Calculated properties

compound  space group  system  functional  result
calcium lanthanum neodymium oxide (Ca₂LaNdO₄)  Imma, no. 74  -  r²SCAN, from the optical spectrum  intraband plasma frequency 3.69 eV
strontium bismuth oxide (Sr₆Bi₃O)  Cmc2₁, no. 36  -  r²SCAN, intrinsic part, bands filled at 300 K  r²SCAN intrinsic SHC for a spin current polarized along its flow direction 35 ħ/e S/cm; σSH (r2SCAN) -4 ħ/e S/cm
W4NiOs5  Amm2  -  r2SCAN  volume per atom 14.5 Å³ per atom
GaSiSe  R-3m, no. 166  carriers: electrons  HSE06  HSE06 minimum direct CB1–CB2 splitting near the CBM 0.47 eV; minimum vertical separation between the two lowest conduction bands near the CBM (HSE06, up to 5 eV) 0.47 eV
Ca4ZnGa3  Pmm2  -  r2SCAN  modulus of rigidity 23 GPa; elastic modulus (E) 58 GPa
intermetallic Zn₄GaAl₇  P3m1, no. 156  -  r2SCAN  enthalpy of formation 0.04 eV atom⁻¹
Nb₂O₃N  Imm2, no. 44  -  r2SCAN  D_calc 5.41 g cm⁻³; decomposition energy (negative if stable) 100 meV atom⁻¹; cohesive energy 6.67 eV atom⁻¹; Fermi-level density of states 0.25 per eV per atom
YSnGeSi₆O  R-3m, no. 166  -  HSE06  calculated energy band gap 0.00 eV
zinc beryllium selenide (ZnBe₃Se₄)  I-42m, no. 121  -  HSE06  volume per atom 18.4 Å³ per atom
rubidium copper vanadium telluride (RbCu₂VTe₄)  Ama2, no. 40  temperature: 300, bands: hse06, carriers: electrons, doping: 19  strained cells' levels (r²SCAN, without spin-orbit coupling)  CBM deformation potential E_def 0.4 eV
Si₅C₂N₄(11-20) surface  P6₃cm, no. 185  -  r2SCAN  surface energy per unit area 3.08 J/m^2
calcium titanium niobium oxide (Ca₂TiNbO₆)  P2₁/c, no. 14  -  r²SCAN+rVV10  volume per atom 11.6 Å³ per atom